First-principles data

ZrMn6GaPb5 [No. 187]; HSE12s (remark: not the ground state); density of states within about 0.4 eV of the Fermi level: 0.415 states/eV per atom; spin polarisation near the Fermi level: -20.08 %; largest spin moment on one atom: 4.502 μB
TiNiB [No. 164]; TPSS (remark: doubtful: it includes the strain energy of another functional's geometry); formation energy: -0.47 eV per atom
V2Ni [No. 140]; DFT-r2SCAN; density of states within about 0.2 eV of the Fermi level: 1.043 states/eV per atom
Sr3SnHf2O9 [No. 123], 1.5 GPa; mBJ; calculated smallest direct gap: 5.130 eV
boron monoselenide [No. 160]; MN15; calculated smallest direct gap: 5.607 eV
SrCdS2O8 [No. 148]; DFT-r2SCAN; formation energy: -2.00 eV per atom
Nb2WAl [No. 123]; DFT-PBEsol; bulk modulus: 192 GPa
La2GaTe [Cmcm]; PET-MAD-S 1.6 (machine-learned potential); bulk modulus: 50 GPa